Computed values

compound & theory & remark & Schwoebel barrier for hopping over the step edge (descent saddle less terrace saddle) [eV] \\
\hline
a single Pt adatom at a B step (with a triangular microfacet) of Pt(111) & RPBE & the same calculation in r2SCAN+rVV10 missed its lab check on barriers & 0.071 \\